crystal	symmetry	method	crystal density [g cm⁻³]	energy relative to the most stable decomposition products [meV atom⁻¹]	E<sub>coh</sub> [eV/atom]
Cu3 S8 Ta2 Tl3	C2, #5	r2SCAN+rVV10	6.19	-7	4.55
Na8 O18 Si7	R-3m, #166	DFT (r2SCAN)	3.02	30	5.47